compound  space group  case  method  remark  result
RbLaMo2O8  P4/nnc  -  hybrid DFT (HSE06)  -  formation energy per atom -2.46 eV per atom
Li2MnN2  Ibam  -  r²SCANh  -  volume per atom 10.1 Å3/atom
Li2Si  R-3m  -  r²SCAN+rVV10  -  net spin moment 0.00 μB/atom
Zn7Ni8VO16  R-3m  -  r²SCAN+U  -  G 87 GPa; Young's modulus 228 GPa
Ti3GeN2(10-10) surface  P63/mmc  -  DFT (r2SCAN)  -  *CO adsorption energy ΔE from r2SCAN -1.164 eV
YPdAg2  Pmmn  -  DFT (r2SCAN)  -  G 36 GPa; Young's modulus 96 GPa
Ca2Pd3  Immm  (112) surface  DFT (r2SCAN)  -  work function Φ 3.49 eV
Ni2RhB  Cmcm  -  DFT (r2SCAN)  the magnetic order is undecided  net spin moment 0.14 μB/atom